First-principles data

freestanding (010)-oriented HfO2 thin film 6 cation layers thick, cut from the ferroelectric orthorhombic Pca2_1 phase, c-axis polarization, NH-for-O substitution on both sides of the slab (1 per side, cell area 26 Å²) | r2SCAN+rVV10 (remark: not checked against measurements) | average M–NH bond length for surface NH coordinated to 2 cations 2.14 Å | average Bader charge per surface NH group with 2 cation neighbors -1.17 e | ⟨M–O⟩ bond length of 2-coordinated surface O atoms 2.03 Å | mean QTAIM charge of surface O with 2 nearest-neighbour cations -1.29 e | ⟨M–O⟩ bond length of 3-coordinated surface O atoms 2.09 Å | mean QTAIM charge of surface O with 3 nearest-neighbour cations -1.32 e
isolated TiO2(112) slab of 6 cation layers cleaved from bulk anatase (I41/amd), substitutional NH on O sites, 1 per side per 29 Å² cell | r2SCAN+rVV10 (remark: not checked against measurements) | average M–NH bond length for surface NH coordinated to 2 cations 1.92 Å | average Bader charge per surface NH group with 2 cation neighbors -0.97 e | ⟨M–O⟩ bond length of 2-coordinated surface O atoms 1.85 Å | mean QTAIM charge of surface O with 2 nearest-neighbour cations -1.09 e | ⟨M–O⟩ bond length of 3-coordinated surface O atoms 1.94 Å | mean QTAIM charge of surface O with 3 nearest-neighbour cations -1.15 e